low-density a-InGaZnO4 model with ρ = 5.53 g·cm⁻³, Ga atom (bonded to 4 O; 3.86 Å from the defect) at an O vacancy (charge +2; the missing O was bonded to 1 In, 1 Ga and 1 Zn; nearest metals Ga at 1.8 Å, Zn at 1.8 Å, In at 2.2 Å, Zn at 2.8 Å and Zn at 3.3 Å) / HSE06 on r2SCAN geometries (remark: such values missed their lab check; a learned potential made the glass) / gallium-71 quadrupolar coupling C_Q: 21.0 MHz